Calculated properties

Formula	Symmetry	Case	Method	Remark	Result
Rb2CoF6	Fm-3m	-	HSE06 hybrid DFT	-	highest spin magnetic moment among all atomic sites 0.932 μ_B
MnB2GeO6	R-3	spins alternating (10-10) planes	GGA-PBEsol	-	highest spin magnetic moment among all atomic sites 4.355 μ_B; total energy relative to the ferromagnetically initialized calculation -5.75 meV per Mn atom
double perovskite La2NiPtO6	-	spins alternating (001) planes	r2SCAN meta-GGA	-	highest spin magnetic moment among all atomic sites 1.600 μ_B; total energy minus that of the run with ferromagnetic starting moments 3.18 meV per Ni atom
CaTiCl5	C2/c	-	vdW-DF2	-	highest spin magnetic moment among all atomic sites 0.913 μ_B
C4H16Cl4FeN2	P21/c	at 2 GPa	r2SCAN+D3(BJ)	-	highest spin magnetic moment among all atomic sites 3.464 μ_B
NaLi2MoO4	P-42c	-	HSE06 hybrid DFT	-	highest spin magnetic moment among all atomic sites 0.738 μ_B; 50th-percentile optical transition energy 9.039 eV
HfZrMoTiO8	P222	-0.8% uniaxial strain along [010]	r2SCAN+SOC	-	highest spin magnetic moment among all atomic sites 1.623 μ_B; magnitude of the largest atomic orbital magnetic moment 0.065 μ_B
Li4FeAs2	Immm	-	HISS	-	highest spin magnetic moment among all atomic sites 3.331 μ_B
Cr4Cu2CN	Pmm2	+1.5% uniaxial strain along [001]	HSE06 hybrid DFT	doubtful: the run may have ended in a false, metastable or unconverged electronic or spin state	highest spin magnetic moment among all atomic sites 0.065 μ_B
C14H22CuN4	P-1	at 1 GPa	DFT-LDA	-	highest spin magnetic moment among all atomic sites 0.482 μ_B
CdMn3Se2Te2	R3m	-	r2SCAN+rVV10	not the ground state	highest spin magnetic moment among all atomic sites 4.602 μ_B
Cs2CuMnI5Cl	Fmm2	spins parallel	PBEsol+U	-	highest spin magnetic moment among all atomic sites 3.938 μ_B
Na2Li2IrO4	C2/m	-	r2SCAN meta-GGA	-	highest spin magnetic moment among all atomic sites 0.538 μ_B
NaBaVF6	P312	-1% biaxial strain in the (0001) plane	TASK	-	highest spin magnetic moment among all atomic sites 1.970 μ_B
RbCeS2	R-3m	+2.25% shear strain between [11-20] and [0001]	HSE06 hybrid DFT	-	highest spin magnetic moment among all atomic sites 0.983 μ_B
TlCrIO6	C2	spins 120° spiral	GGA-PBEsol	-	highest spin magnetic moment among all atomic sites 1.742 μ_B; E − E(FM start) -36.87 meV per Cr atom